Calculated properties

D019 trititanium aluminide, iridium atom occupying a titanium lattice site (IrTi), on 1 of 18 sublattice sites
functional: DFT (LDA)
remark: doubtful: it includes the strain energy of another functional's geometry
substitution energy E_sub: -1.00 eV

SnSeTe, iron atom occupying a tin lattice site (FeSn) in a sheet, on 1 of 8 sublattice sites
functional: DFT (LDA)
remark: doubtful: it includes the strain energy of another functional's geometry
substitution energy E_sub: -0.29 eV

Ti4Pt3NiGe4 (R3m, No. 160), palladium atom occupying a nickel lattice site (PdNi), on 1 of 4 sublattice sites
functional: DFT-PBEsol
substitution energy E_sub: 0.04 eV

YAu2Si2 (I4/mmm), Ge substituting for Si, 1 in 10
functional: DFT-r2SCAN
substitution energy E_sub: 0.25 eV

Ca2Ir3RhP4 (C222, No. 21), sulfur atom occupying a phosphorus lattice site (SP) (site 1 of 3), on 1 of 12 sublattice sites
functional: MACE-MPA-0 (machine-learned potential)
substitution energy E_sub: 0.58 eV

NbMo7 (P4/mmm, No. 123), vanadium atom occupying a niobium lattice site, on 1 of 4 sublattice sites
functional: MACE-MPA-0 (machine-learned potential)
substitution energy E_sub: -0.07 eV

La4Pt3Cu (Pmm2, No. 25), palladium atom occupying a platinum lattice site (PdPt) (site 3 of 3), on 1 of 12 sublattice sites
functional: r2SCAN+SOC
remark: doubtful: it includes the strain energy of another functional's geometry
substitution energy E_sub: 0.80 eV

Na2InRhO4 (P2/m, No. 10), lead atom occupying a sodium lattice site (PbNa) (site 1 of 2), on 1 of 8 sublattice sites
functional: DFT-r2SCAN
substitution energy E_sub: 3.52 eV

Mo8P5 (Pm, No. 6), antimony atom occupying a phosphorus lattice site (SbP) (site 3 of 5), on 1 of 10 sublattice sites
functional: GAM
remark: doubtful: it includes the strain energy of another functional's geometry
substitution energy E_sub: 3.27 eV

CaIrAl4Si2 (P4/mmm, No. 123), lead atom occupying a silicon lattice site (PbSi), on 1 of 8 sublattice sites
functional: DFT-r2SCAN
substitution energy E_sub: 1.16 eV

InCu3Ga4O8 (Pmm2, No. 25), zinc atom occupying a gallium lattice site (ZnGa) (site 1 of 2), on 1 of 8 sublattice sites
functional: DFT-HSE06
substitution energy E_sub: 1.60 eV

Cu4O3 (I41/amd, No. 141), phosphorus atom occupying an oxygen lattice site (PO) (site 1 of 2), on 1 of 12 sublattice sites
functional: BEEF-vdW
remark: doubtful: it includes the strain energy of another functional's geometry
substitution energy E_sub: 2.42 eV

ZrSi2O6 (C2/c), As substituting for O (site 3 of 3), 1 in 24
functional: r2SCAN-L
remark: doubtful: it includes the strain energy of another functional's geometry
substitution energy E_sub: 6.66 eV

AgInSbS4 (Imma, No. 74), phosphorus atom occupying a sulfur lattice site (PS) (next to 1 Ag, 1 In and 2 Sb), on 1 of 16 sublattice sites
functional: DFT-r2SCAN
substitution energy E_sub: 1.02 eV

antimony sulfide (P-1, No. 2), selenium atom occupying a sulfur lattice site (SeS) (site 1 of 6), on 1 of 24 sublattice sites
functional: DFT (LDA)
remark: doubtful: it includes the strain energy of another functional's geometry
substitution energy E_sub: 0.34 eV

phi-AgIn2 (I4/mcm, No. 140), strontium atom occupying an indium lattice site (SrIn), on 1 of 16 sublattice sites
functional: r2SCAN+SOC
substitution energy E_sub: -1.36 eV

pyrite-type PdN2 (Pa-3), As substituting for Pd, 1 in 16
functional: rMS-RPBEl
remark: doubtful: it includes the strain energy of another functional's geometry
substitution energy E_sub: 1.42 eV

Tl2PtCl4Br2 (I4/mmm), Bi substituting for Pt, 1 in 4
functional: WC
remark: doubtful: it includes the strain energy of another functional's geometry
substitution energy E_sub: -0.47 eV

ZrOsAs (P31m, No. 157), aluminum atom occupying an arsenic lattice site (AlAs) (next to 6 Os and 3 Zr), on 1 of 9 sublattice sites
functional: MS-B86bl
remark: doubtful: it includes the strain energy of another functional's geometry
substitution energy E_sub: -0.58 eV

LaY2Ga6 (P-31m, No. 162), tin atom occupying a gallium lattice site (SnGa), on 1 of 18 sublattice sites
functional: DFT-r2SCAN
substitution energy E_sub: 0.36 eV

Au7AgIn2Sb2 (C2/m, No. 12), bismuth atom occupying an antimony lattice site (BiSb), on 1 of 4 sublattice sites
functional: vdW-DF-cx
remark: doubtful: it includes the strain energy of another functional's geometry
substitution energy E_sub: 0.11 eV

MgNiP (P4/nmm), Ca substituting for Mg, 1 in 16
functional: r2SCAN+rVV10
substitution energy E_sub: -0.51 eV

Sr2WAgO6 (C2/m, No. 12), calcium atom occupying a strontium lattice site (CaSr), on 1 of 6 sublattice sites
functional: DFT-PBEsol
substitution energy E_sub: 0.06 eV

Ni3Ti-type TiPd3, arsenic atom occupying a palladium lattice site (AsPd) (site 2 of 2), on 1 of 36 sublattice sites
functional: DFT-PBEsol
substitution energy E_sub: 1.31 eV